Within LAK ΔSCF on r2SCAN geometries, a random atom in amorphous oxide with a metal composition of In:Ga:Zn = 1:2:1 (defect-free) (remark: not checked against measurements; a learned potential made the glass) is found to have an O 1s core-level shift (CLS) averaged over 64 sites and referenced to the mean O binding energy in the defect-free film of 0.01 eV, an O 1s core-level shift (CLS) from the mean O 1s BE of the defect-free film, minimum across 64 sites of -0.84 eV, an O 1s chemical shift with respect to the average O 1s binding energy in the defect-free film, highest of 64 sites of 0.93 eV, a 1-sigma scatter of the oxygen 1s core-electron binding energy shift (ΔCEBE) across 64 sites of 0.43 eV, a chemical shift of the O 1s binding energy with respect to its average in the defect-free film, averaged over the 6 O atoms bound to 2 Ga and 1 Zn of 0.21 eV and an avg. ΔBE(O 1s) (3 sites bonded to 3 Ga, vs. mean O BE of the defect-free film) of 0.54 eV.
Within harmonic transition-state theory on optB88-vdW//rev-vdW-DF2, the splitting of surface-bound NiCl2 into surface-bound NiCl and Cl on the Al/Ni-terminated (110) face of NiAl already carrying 12.8 adsorbed aluminum atoms per square nanometer (0.94 nm² cell) (remark: the same calculation in rev-vdW-DF2 missed its lab check on clean surfaces' barriers; the surface itself rearranges) is found to have a common logarithm of the rate constant of the back reaction in s⁻¹ per site, at 300 °C and unit coverages of 7.6.
A substitutional Se dopant neighboring a substitutional S dopant in elemental silicon-I (net spin 1 μB at charge +1 and 0 μB at charge 0) was studied in HISS (remark: depends on the cell's size; such values missed their lab check), where its Franck–Condon energy EFC in final charge state +1, from the ground-state geometry of initial charge state 0 equals 0.01 eV, its Huang–Rhys S of the final charge state +1 after a vertical transition at the geometry of charge state 0 equals 0.53, its ħΩ (charge +1, +1/0 configuration coordinate) equals 25 meV, its Franck–Condon energy EFC in final charge state 0, from the ground-state geometry of initial charge state +1 equals 0.01 eV, its Huang–Rhys S of the final charge state 0 after a vertical transition at the geometry of charge state +1 equals 0.52 and its ħΩ (charge 0, +1/0 configuration coordinate) equals 24 meV.
Within r2SCAN+rVV10, fluorinated monoclinic HfO2(001), with 7.6 bridging F per nm², after replacing 1.9 O per nm² by 2 F each (1.05 nm² cell) (remark: a rebuilt layer, which a real surface needn't reach; the starting surface has a lower form) is found to have a total number of ruptured back bonds in the cell of 4.
Within r2SCAN+rVV10, the reaction H2O(g) → OH* + H* (dissociative adsorption; OH goes to the Ge adatom and H to the Ge rest atom) at an adatom and the nearest rest atom (bare Ge and bare Ge) on bare Ge(111)-(2×2) surface with adatoms (1.66 nm² cell) (remark: this method missed its lab check on barriers) is found to have an activation energy with respect to the adsorbed reactant of 0.59 eV, a ΔETS with reactants at infinite separation as reference of 0.31 eV and a reverse reaction barrier of 1.12 eV.
Within HISS, an O vacancy defect near the Si(110)–nitrided SiO2 interface (0.6 Å into the amorphous SiO2 from interface 1, at a site bonded to 2 Si) (remark: one site in one model; shallow levels aren't counted) is found to have a charge state stable for all Fermi levels in the Si band gap of 0.00 e.
Within HSE06 hybrid DFT, Ti replacing Mg neighboring F replacing O in rock-salt magnesium monoxide (in its lowest form at each charge) (remark: the supercell may bias an open shell's anisotropy; not checked against measurements) is found to have a lowest principal elastic dipole moment at charge 0 (positive sign: defect expands the lattice) of 4.3 eV, an intermediate eigenvalue of the elastic dipole tensor in charge state 0 (positive for lattice expansion) of 8.8 eV and an elastic dipole tensor, max. principal value (q = 0, > 0 for expansion) of 12.7 eV.
Within LAK on r2SCAN geometries, an O atom (bonded to 2 In and 1 Zn; 2.64 Å from the defect) at an O vacancy with one H 3.4 Å away (charge -1; as H on metal; the missing O was bonded to 2 In, 1 Ga and 1 Zn; the metals nearest to the vacant site are In at 1.9 Å, In at 1.9 Å, In at 2.5 Å, Zn at 2.5 Å and Ga at 3.3 Å) in amorphous In-Ga-Zn oxide (In:Ga:Zn = 3:1:1) (remark: such values missed their lab check; a learned potential made the glass; metals trap two of the electrons, and in HSE06 such forms are almost never as stable as charge +1) is found to have a ¹⁷O quadrupole coupling constant (C_Q) of 4.08 MHz.